First-principles data

| formula | symmetry | system | functional | remark | result |
|---|---|---|---|---|---|
| CoZn3Te4 | P-42m | - | DFT (PBEsol) | - | compression modulus 52 GPa |
| ordered Ni2Sn0.5Si0.5O4 | F-43m | at 2 GPa | DFT (PBEsol) | - | lowest zone-centre optic mode frequency (negative when imaginary) 138.9 cm⁻¹ |
| ordered K0.5Na0.5AgC2N2 | P2/m | at 2 GPa | hybrid DFT (HSE06) | - | lowest zone-centre optic mode frequency (negative when imaginary) 30.93 cm⁻¹ |
| Cu2CdTiSTe3 | Cm | - | DFT-LDA | - | formation energy from the elements -0.28 eV/atom |
| CuGeAsTe | R3m | - | hybrid DFT (HSE06) | without LO-TO splitting | highest phonon wavenumber at q = 0 (without LO–TO splitting) 253 cm⁻¹ |
| ScTiZr6Cu4 | I4mm | - | PET-MAD-S 1.6 (machine-learned potential) | - | formation energy from the elements -0.12 eV/atom |
| Ta2GaC MAX phase | P6_3/mmc | -1.2% biaxial strain in the (0001) plane | MS-PBEl | - | atomic volume 14.0 A^3/atom |
| ScPt2Ag | P4/mmm | - | DFT (PBEsol) | - | atomic volume 15.9 A^3/atom |